{"formula": "RbCs₃Br₄", "sg": "Cmmm", "case": "selenium atom occupying a bromine lattice site (SeBr) (next to 5 Cs and 1 Rb), 1 of 16 replaced", "xc": "PBEsol", "remark": "doubtful: two programs disagree under PBEsol", "largest single-site spin moment (m_max) [Bohr magnetons]": 0.824}